First-principles data

zincite (ZnO), point defect P_O, μ_tot(q = +2) = 1 μB, μ_tot(q = +1) = 0 μB by hybrid DFT (HSE06) (remark: one charge is never the lowest (negative U); such values missed their lab check) -> Franck–Condon relaxation energy in charge state +2 after a vertical transition from charge state +1 0.86 eV, Huang–Rhys S of the final charge state +2 after a vertical transition at the geometry of charge state +1 49, effective phonon energy at charge +2, +2/+1 configuration coordinate 14 meV, Franck–Condon relaxation energy in charge state +1 after a vertical transition from charge state +2 0.88 eV, Huang–Rhys S of the final charge state +1 after a vertical transition at the geometry of charge state +2 48, effective phonon energy at charge +1, +2/+1 configuration coordinate 15 meV
4H-SiC, Be_Si-Mg_Si pair, hexagonal–hexagonal Si site pair, spin magnetic moment 1 μB at charge -1 and 0 μB at charge -2, in a higher-lying local minimum at charge -2 by DD-r²SCAN (remark: the spin is unsure; such values missed their lab check) -> Franck–Condon relaxation energy in charge state -1 after a vertical transition from charge state -2 0.36 eV, Huang–Rhys S of the final charge state -1 after a vertical transition at the geometry of charge state -2 5.1, effective phonon energy at charge -1, -1/-2 configuration coordinate 61 meV, Franck–Condon relaxation energy in charge state -2 after a vertical transition from charge state -1 0.43 eV, Huang–Rhys S of the final charge state -2 after a vertical transition at the geometry of charge state -1 5.7, effective phonon energy at charge -2, -1/-2 configuration coordinate 68 meV